Calculated properties

LAK on r2SCAN geometries predicts that an O atom (bonded to 2 In and 1 Ga; 3.68 Å from the defect) at an O vacancy holding two H (charge +2; as one H on metal and a hydroxyl; the missing O was bonded to 2 In, 1 Ga and 1 Zn; nearest metals Ga at 2.0 Å, In at 2.2 Å, Zn at 2.5 Å, In at 2.5 Å and Zn at 3.2 Å) in amorphous InGaZnO4 (a-InGaZnO4) (remark: such values missed their lab check; a learned potential made the glass) has a C_Q(¹⁷O) of 4.30 MHz.